We ran HSE06 on a Si dangling bond (backed by three C) with P in place of the Si near the interface of SiO2 on the polar faces of 4H-SiC (model 3) (0.7 Å into the 4H-SiC from its (0001) silicon-face interface with SiO2 (interface 1)) (remark: one site in one model) and found that its total spin magnetization in charge state 0 is 0.00 Bohr magnetons, its shortest bond length of the P atom, to C, charge state 0 is 1.89 angstrom and its partial charge of the phosphorus atom from intrinsic atomic orbitals, charge state 0 is 0.53 e.
We ran HSE06 on Al_Ga with added H near the a-SiO2/a-InGaZnO4 interface (6.4 Å into the a-InGaZnO4 from interface 1) (remark: one site in one model) and found that its total spin magnetization in charge state +1 is 0.00 Bohr magnetons.